Calculated properties

According to rev-vdW-DF2, the cyclo[BBB] surface species on ruthenium (10-15) has a shortest B-Ru distance (adsorbate B, surface Ru) of 2.06 Å and a max. B-B bond length (adsorbate) of 1.74 Å.